Computed values

crystal; space group; case; functional; result
monoclinic TaPtSe4; P2/m, #10; 1 GPa; r2SCAN+D3(BJ); atomic volume 22.1 Å3/atom
wurtzite zinc monosulfide; -; hexagonal wurtzite as starting point; optPBE-vdW; ΔE (vs. P3m1 phase) 4.02 meV per atom